Calculated properties

At the PBE0-D3(BJ)//ωB97X-D3(BJ) level, the vapor-phase conversion of SiF4 and SiH3N(CH3)2 into SiF3N(CH3)2 and SiH3F by exchange of ligands (remark: not checked against measurements) shows a H(products) − H(reactants) at 298 K of -12.9 kJ/mol.